Computed values

When a (10-11) slab of carbon (C) (R-3) (7.1 Å film with H-terminated surfaces) is calculated with HSE06@PBE, the calculated E_gap is 4.04 eV. In experiments on bulk C (diamond, Fd-3m), the band gap is 5.45 eV (298 K).
We ran PBE0 on Ga substituting for Al in ScAlO3 (R32) (1 in 8) and found that its calculated largest spacing between adjacent energy levels near the Fermi level is 6.945 eV and its calculated E_gap (HOMO-LUMO) is 6.945 eV.
We ran GGA-PBEsol on a sheet of ordered MoTe0.5S0.5Se and found that its ionization potential is 5.23 eV.
When a neutral missing Sn atom (v_Sn) (next to 3 Ge and 1 Si) in ordered Sn0.2Si0.1Ge0.7 (Cm) (30-atom supercell, elemental reference states) is calculated with rVV10 (remark: doubtful: it includes the strain energy of another functional's geometry), the defect formation energy is 1.41 eV.
When a substitutional P impurity at the N site (P_N) (next to 3 Hf and 3 Ti) in Ti2HfCN2 (P3m1) (with 12.5% phosphorus) is calculated with MS2, the N(E) within ~0.4 eV of EF is 0.331 states/eV per atom.
When a substitutional Al impurity at the Mg site (Al_Mg) in MgGa3 (P63/mmc) (sublattice concentration 1/6) is calculated with r²SCAN (remark: doubtful), the ΔE_sub is 0.79 eV.
When a substitutional B impurity at the Ge site (B_Ge) in ScGaGeSiO7 (P1) (sublattice concentration 1/4) is calculated with r²SCAN, the calculated largest spacing between adjacent energy levels near the Fermi level is 3.434 eV and the calculated E_gap (HOMO-LUMO) is 0.899 eV.
When ordered Cs0.75K0.125Rb0.125Br0.5I0.5 (C2/m) is calculated with SevenNet-0+D3(BJ) (machine-learned potential) (remark: doubtful: it relaxed to a cell whose proportions differ from the given one's by over 8%), the bulk elastic modulus is 16 GPa.
We ran GGA-PBEsol on a (100) slab of Ti2NbN3 (C2/m) (19.4 Å thick layer) and found that its N(E) within ~0.2 eV of EF is 0.432 states/eV per atom.
We ran revPBE+D3(BJ) on a substitutional Ca impurity at the La site (Ca_La) in B1 lanthanum monoarsenide (with 6.25% calcium) and found that its N(E) within ~0.4 eV of EF is 0.201 states/eV per atom.
When a (001) slab of TaW6 (C2/m) (7.0 Å thick layer) is calculated with GGA-PBEsol, the mean distance to the closest neighbouring atom is 2.618 Å, the slab thickness between the outermost nuclei is 5.606 Å and the shortest interatomic distance is 2.587 Å.
When a (010) slab of beta-lithium metagallate (9.6 Å thick layer) is calculated with HSE06@PBE, the EA is 3.25 eV.